Simulation summary

Calculations on the CH2OH adsorbate on Ru(0001) precovered with ethylcyclopentadienyl at an areal density of 1.3 nm⁻² (surface cell area 1.59 nm²) with RPBE//rev-vdW-DF2 (remark: the same calculation in rev-vdW-DF2 missed its lab check on clean surfaces; the clean surface's cell may differ in width) yield an E_ads − E_ads(clean surface), positive if weaker of 0.20 eV.